First-principles data

PBEsol ΔSCF on r²SCAN+rVV10 geometries run on amorphous SiO2 with 4.1 OH groups/nm², Cl atom (in Cl3Hf; bonded to Hf; one of 3 alike) of the adsorbed product of the step O-H* + HfCl4 → O-HfCl3* + HCl, areal coverage of 0.69 per square nanometer (remark: its lab check passed, but had no case like this; one small patch, and a learned potential made the glass; the surface is metastable, as it has a lower form; the product may have lower forms) finished: Cl 2p3/2 core-level binding energy (CLBE, from the surface's pre-adsorption vacuum level, aligned to one measured peak) = 204.91 eV
r²SCAN+rVV10 run on Si(100)-(2×1), with one OH and one H on each dimer, and every OH on the same side of the row, S atom (in F4S, which has no bond to the surface; bonded to 4 F) of reacted SF6 (split into F4S (with no bond to the surface) and 2 × F (on Si)), coverage 0.85 per nm² (remark: other products may be lower) finished: d_min(S–F) = 1.56 Å, longest S–F bond length = 1.77 Å, perpendicular height above the outermost heavy atom of the adsorbate-free substrate = 1.6 Å
LAK + defect scattering theory run on PdSi (palladium monosilicide) (Pnma), N_{i} center (remark: not checked against measurements) finished: Tr(Δρ_0)/(3c) (c → 0) = 28.5 μΩ cm per at.%
RPBE ΔSCF on r²SCAN+rVV10 geometries run on Ir(111) surface with a 1/4 ML (2×2) oxygen overlayer in fcc hollow sites, Co atom (in C10H10Co2O4; bonded to 5 C and Co) of reacted dicobalt hexacarbonyl tert-butylacetylene (split into C10H10Co2O4 (on Ir), CO (on Ir and O) and CO2 (with O from the slab, with no bond to the surface)), areal coverage of 0.98 per square nanometer (remark: its lab check passed, but had no case like this; its calibration, in a metal, may not carry over; other products may be lower; less sure for a transition metal in a compound) finished: Co 2p3/2 binding energy (referenced to the Fermi level, calibrated to one measured line) = 779.02 eV
r²SCAN on HSE06 geometries run on InGaZnO4 (indium gallium zinc oxide) (P2/m), Sn_{In}-V_{In} pair, Ga and Zn ordered in rows, charge -1, spin 1/2, on the In site with 6 O at a mean 2.19 Å and the In site with 6 O at a mean 2.19 Å, about C1 symmetry, nucleus: In with 6 O at 2.14 to 2.22 Å, 5.07 Å from the atom with the most spin finished: atomic spin population (Voronoi partitioning) = 0.000 electrons
RPBE on rescaled r²SCAN geometries run on AlPt (P213), unsupported nanowire of diameter 1.2 nm with its axis along [110], made, wire stoichiometry Al27Pt27, 54 atoms in the 1D unit cell (remark: this method missed its lab check on elements' work functions) finished: workfunction ϕ = 4.51 eV
r²SCAN+rVV10//rev-vdW-DF2 run on AlHF adsorbed on W(110) (remark: the same calculation in rev-vdW-DF2 missed its lab check) finished: formation energy referenced to solid aluminum and HF gas = -3.44 eV
harmonic transition-state theory on r²SCAN+rVV10//rev-vdW-DF2 run on F loss from SiF4* to give SiF3* and F* on the Si-terminated (112) facet of tetragonal-phase MoSi2 already covered by 14.5 F adatoms per nm², surface cell area 1.24 nm² (remark: the same calculation in rev-vdW-DF2 missed its lab check on clean surfaces' barriers; the surface itself rearranges; the layer rearranges into a lower form than its reference; the layer has a lower arrangement that the search missed; counts from the reactant's rearranged layer; the top may be too high, as its layer is in a higher form than the reactant's; may include a further rebuilding of the surface; only an estimate, as no saddle converged) finished: log10 of the forward rate constant in s⁻¹ at 200 °C = -22.2, log10 of the forward rate constant in s⁻¹ at 300 °C = -16.5, log10 of the forward rate constant in s⁻¹ at 400 °C = -12.5